Formula	System	Functional	Remark	Result
Si(110), with one H on each top Si atom	etch step (*Si)(*SiH)2SiH + CF2(g) → (*Si)(*SiH)SiH-CF2-*SiH (CF2 inserting into the Si-Si chain bond), 1.25 nm² cell	transition-state theory on HSE06-D3(BJ)//r²SCAN+rVV10 with a ωB97M-V cluster correction	r2SCAN+rVV10 missed its lab check on barriers	log10 of the reaction rate per free site in s⁻¹ from the gas phase at 1 Torr and 25 °C -11.7; log10 of the reaction rate per free site in s⁻¹ from the gas phase at 1 Torr and 250 °C -6.2; log10 of the reaction rate per free site in s⁻¹ from the gas phase at 1 Torr and 600 °C -3.1; log10 of the rate constant in s⁻¹ for passage from the adsorbed state through the TS at 25 °C -3.1
α-cristobalite SiO2(101) surface with a single-silanol density of 4.9 nm⁻²	reaction O-SiH(NMe2)2* + H → O-Si(NMe2)2* + H2 (hydrogen abstraction by a radical; following O-H* + SiH(NMe2)3 → O-SiH(NMe2)2* + HNMe2; the grafted Si is bonded to one O of the surface), 1.63 nm² slab cell	transition-state theory on ωB97M-V//r²SCAN+rVV10	not checked against measurements	log10 of the reaction rate per free site in s⁻¹ from the gas at 1 Torr and 100 °C 3.3; log10 of the reaction rate per free site in s⁻¹ from the gas at 1 Torr and 200 °C 3.9; log10 of the reaction rate per free site in s⁻¹ from the gas at 1 Torr and 300 °C 4.3; log10 of the reaction rate per free site in s⁻¹ from the gas at 1 Torr and 400 °C 4.5
Si0.5Ge0.5(100)-(2×1) slab whose dimer atoms each carry one H	reaction Si-H* + BCl3 → Si-BCl2* + HCl (ligand exchange on a hydrogen-ended surface), 1.22 nm² slab cell	transition-state theory on ωB97M-V//r²SCAN+rVV10	not checked against measurements; one random arrangement of the alloy	log10 of the reaction rate per free site in s⁻¹ from the gas at 1 Torr and 100 °C -17.1; log10 of the reaction rate per free site in s⁻¹ from the gas at 1 Torr and 200 °C -13.1; log10 of the reaction rate per free site in s⁻¹ from the gas at 1 Torr and 300 °C -10.4; log10 of the reaction rate per free site in s⁻¹ from the gas at 1 Torr and 400 °C -8.5; common logarithm of the rate constant in s⁻¹ for the adsorbed reactant to cross the barrier at 100 °C -10.5; common logarithm of the rate constant in s⁻¹ for the adsorbed reactant to cross the barrier at 200 °C -5.7